Computed values

According to optB88-vdW//r2SCAN+rVV10, the reaction O-H* + Ru(EtCp)2 → O-Ru(EtCp)* + EtCpH (Ru(EtCp)2 = bis(ethylcyclopentadienyl)ruthenium) at a full inhibitor layer of bis(dimethylamino)dimethylsilane (bound by SiMe2(NMe2)2 + H* → SiC4H12N* + C2H7N; 2.0 per nm²), less one molecule per cell, on β-Si<sub>3</sub>N<sub>4</sub>(0001) surface terminated with 6.0 OH nm⁻² and 6.0 NH nm⁻² (1.50 nm² of surface per supercell) (remark: not checked against measurements; from a constrained structure, not a true saddle; the slab has a lower form) has a transition-state energy relative to the separated reactants of -0.10 eV, a surface reaction barrier starting from the adsorbed state of 1.32 eV and a ΔE<sub>TS</sub> = E<sub>TS</sub>(with inhibitor) − E<sub>TS</sub>(without inhibitor), best site on each surface of -0.62 eV.
At the r2SCAN+rVV10 level, the reaction O-[C5H15N2Si]* + MoCl5 → O-MoCl4* + [C5H15N2Si]Cl at a full inhibitor layer of tris(dimethylamino)(methyl)silane (bound by SiMe(NMe2)3 + H* → SiC5H15N2* + C2H7N; 1.4 per nm²) on amorphous SiO<sub>2</sub> surface bearing 4.1 OH groups per nm² (1.45 nm² of surface per supercell) (remark: not checked against measurements; one patch of a glass that a learned potential made; the slab has a lower form) shows a transition-state energy relative to the separated reactants of 1.06 eV, a ΔE, separated reactants → adsorbed products of -0.04 eV and a net reaction energy with reactants and products at infinite separation of 0.30 eV.
At the optB88-vdW//r2SCAN+rVV10 level, the reaction MoOF4 → MoF4* + O* (with further changes of bonds) on bare C54-TiSi2(001) (1.57 nm² cell) (remark: r2SCAN+rVV10 missed its lab check on barriers; a higher saddle may lie on the way; a lower path may exist; its electronic state is in doubt; other bonds change too; the slab has a lower form) shows a transition-state energy relative to the separated reactants of -4.10 eV and a largest barrier from any local minimum along the path of 0.10 eV.
At the optB88-vdW//r2SCAN+rVV10 level, the reaction [C6H5N]H* + Ta(NMe2)5 → [C6H5N]Ta(NMe2)4* + HNMe2 (Ta(NMe2)5 = pentakis(dimethylamido)tantalum) at a full inhibitor layer of aniline (bound by aniline → C6H6N* + ½ H2; 2.0 per nm²) on clean W(110) (1.48 nm² of surface per supercell) (remark: not checked against measurements; an unconfirmed saddle) shows a transition-state energy relative to the separated reactants of -0.43 eV and a surface reaction barrier starting from the adsorbed state of 0.84 eV.
According to rev-vdW-DF2//r2SCAN+rVV10, the reaction Hf(OtBu)4 → Hf(OtBu)3* + OtBu* (Hf(OtBu)4 = tetrakis(tert-butoxo)hafnium) at a full inhibitor layer of bis(dimethylamino)dimethylsilane (bound by SiMe2(NMe2)2 → SiC6H17N2* + ½ H2; 1.9 per nm²), less one molecule per cell, on clean Ru(0001) (1.57 nm² of surface per supercell) (remark: not checked against measurements) has a transition-state energy relative to the separated reactants of 1.85 eV, a surface reaction barrier starting from the adsorbed state of 3.05 eV and a ΔE<sub>TS</sub> = E<sub>TS</sub>(with inhibitor) − E<sub>TS</sub>(without inhibitor), best site on each surface of 3.51 eV.
At the optB88-vdW//r2SCAN+rVV10 level, the reaction [CH3O]* + Ru(EtCp)2 → EtCp* + [CH3O]Ru(EtCp) (Ru(EtCp)2 = bis(ethylcyclopentadienyl)ruthenium) at a full inhibitor layer of trimethoxy(propyl)silane (bound by Si(nPr)(OMe)3 → SiC5H13O2* + CH3O*; 1.7 per nm²), less one molecule per cell, on pristine (100) surface of TiN (1.78 nm² of surface per supercell) (remark: not checked against measurements; an unconfirmed saddle; its electronic state is in doubt) shows a transition-state energy relative to the separated reactants of 1.17 eV and a surface reaction barrier starting from the adsorbed state of 2.33 eV.
According to HSE06-D3(BJ)//r2SCAN+rVV10, the reaction [C5H5N]H* + Ru(EtCp)2 → [C5H5N]Ru(EtCp)* + EtCpH (Ru(EtCp)2 = bis(ethylcyclopentadienyl)ruthenium) at a full inhibitor layer of pyridine (bound by pyridine + H* → C5H6N*; 1.4 per nm²) on amorphous TiO<sub>2</sub> surface bearing 4.1 OH groups per nm² (1.46 nm² of surface per supercell) (remark: not checked against measurements; one patch of a glass that a learned potential made; the reference layer relaxed to a lower form) has a transition-state energy relative to the separated reactants of 1.83 eV, a surface reaction barrier starting from the adsorbed state of 2.96 eV, a ΔE, separated reactants → adsorbed products of 0.03 eV and a net reaction energy with reactants and products at infinite separation of 0.71 eV.
At the ωB97M-V//r2SCAN+rVV10 level, the reaction O-H* + HfCpCl3 → O-Hf(C5H5)Cl2* + HCl (HfCpCl3 = trichloro(cyclopentadienyl)hafnium) at a full inhibitor layer of (dimethylamino)trimethylsilane (bound by SiMe3(NMe2) + H* → SiC3H9* + C2H7N; 2.5 per nm²), less one molecule per cell, on amorphous HfO<sub>2</sub> surface bearing 6.7 OH groups per nm² (1.19 nm² of surface per supercell) (remark: not checked against measurements; one patch of a glass that a learned potential made) shows a transition-state energy relative to the separated reactants of -0.06 eV, a surface reaction barrier starting from the adsorbed state of 1.47 eV, a ΔE<sub>TS</sub> = E<sub>TS</sub>(with inhibitor) − E<sub>TS</sub>(without inhibitor), best site on each surface of 1.11 eV, a ΔE, separated reactants → adsorbed products of -0.33 eV and a net reaction energy with reactants and products at infinite separation of -0.16 eV.
According to rev-vdW-DF2 on r2SCAN+rVV10 geometries, the reaction Si-H + CH3OH → Si-OCH3 + H2 of one molecule with one Si-H bond in hydrogenated amorphous silicon carbonitride (SiCN:H) with 39% H (modelled as Si36N22C28H54) (at one 1.5 Å bond picked as typical, with the attacked Si bonded to 1 H, 1 N and 2 C, and the leaving H to 1 Si) (remark: barely checked against measurements; the glass is a bond-switching model; probably about 0.2 eV too low, to judge by coupled cluster on molecules) has a saddle-point energy (isolated molecule + pristine glass taken as zero) of 1.43 eV and an energy barrier relative to the most stable pre-reaction complex at the bond of 2.02 eV.
According to ωB97M-V//r2SCAN+rVV10, the reaction O-H* + B2H6 → O-B2H5* + H2 on amorphous Al<sub>2</sub>O<sub>3</sub> surface bearing 7.2 OH groups per nm² (1.11 nm² of surface per supercell) (remark: r2SCAN+rVV10 missed its lab check on barriers; a higher saddle may lie on the way; one patch of a glass that a learned potential made; other bonds change too; the slab has a lower form) has a transition-state energy relative to the separated reactants of 0.38 eV.
According to rev-vdW-DF2 on r2SCAN+rVV10 geometries, the reaction Si-N + NH3 → Si-NH2 + H-N of one molecule with one Si-N bond in a-Si<sub>2</sub>N<sub>2</sub>O (N bound to 3 Si is displaced from Si with 1 O and 3 N ligands, at a single representative 1.69 Å bond forming Si–N–Si angles of 90° and 156°) (remark: barely checked against measurements; a learned potential made the glass; probably about 0.2 eV too low, to judge by coupled cluster on molecules; the attacked bond doesn't fully break; a higher saddle may lie on the way) has a saddle-point energy (isolated molecule + pristine glass taken as zero) of 2.41 eV and an energy barrier relative to the most stable pre-reaction complex at the bond of 1.47 eV.
According to HSE06-D3(BJ)//r2SCAN+rVV10, the reaction Hf(NMe2)4 → Hf(NMe2)3* + NMe2* (Hf(NMe2)4 = tetrakis(dimethylamido)hafnium) at a full inhibitor layer of aniline (bound by aniline + OH* → C6H6N* + H2O; 4.2 per nm²), less one molecule per cell, on Cu2O(100) with 5.6 bridging OH per nm² (a model of copper's native oxide) (1.43 nm² cell) (remark: not checked against measurements; the top may be a constrained point on the way into the layer) has a transition-state energy relative to the separated reactants of 1.26 eV.
According to RPBE//r2SCAN+rVV10, the reaction WF6 → WF5* + F* on clean Mo(110) (1.12 nm² of surface per supercell) (remark: r2SCAN+rVV10 missed its lab check on barriers; a higher saddle may lie on the way; a lower path may exist) has a transition-state energy relative to the separated reactants of -0.13 eV.
According to optB88-vdW//r2SCAN+rVV10, the reaction [C6H6N]* + Ru(tmm)(CO)3 → [C6H6N]Ru(tmm)(CO)2* + CO (Ru(tmm)(CO)3 = tricarbonyl(trimethylenemethane)ruthenium) at a full inhibitor layer of aniline (bound by aniline + OH* → C6H6N* + H2O; 2.3 per nm²) on hydroxylated monoclinic ZrO<sub>2</sub>(-111) facet bearing 4.5 bridging OH groups per square nanometer (1.33 nm² of surface per supercell) (remark: not checked against measurements; an unconfirmed saddle) has a transition-state energy relative to the separated reactants of 0.94 eV and a surface reaction barrier starting from the adsorbed state of 1.93 eV.
According to rev-vdW-DF2 on r2SCAN+rVV10 geometries, the reaction Si-H + H2O → Si-OH + H2 of one molecule with one Si-H bond in amorphous Si:H at 10 at.% H concentration (cell composition H<sub>12</sub>Si<sub>108</sub>) (at one 1.49 Å bond picked as typical, with the attacked Si bonded to H at 1.49, H at 1.49, Si at 2.34 and Si at 2.36 Å, and the leaving H to 1 Si) (remark: barely checked against measurements; a learned potential made the glass; some cells of the glass have a lower form; probably about 0.2 eV too low, to judge by coupled cluster on molecules) has a saddle-point energy (isolated molecule + pristine glass taken as zero) of 1.47 eV.
According to optB88-vdW//r2SCAN+rVV10, the reaction O-H* + Hf(NMe2)4 → O-Hf(NMe2)3* + HNMe2 (Hf(NMe2)4 = tetrakis(dimethylamido)hafnium) at a full inhibitor layer of aniline (bound by aniline + OH* → C6H6N* + H2O; 3.9 per nm²), less one molecule per cell, on amorphous Ta<sub>2</sub>O<sub>5</sub> surface bearing 4.7 OH groups per nm² (1.27 nm² of surface per supercell) (remark: not checked against measurements; from a constrained structure, not a true saddle; one patch of a glass that a learned potential made; the slab has a lower form; the top may be a constrained point on the way into the layer) has a transition-state energy relative to the separated reactants of -1.01 eV.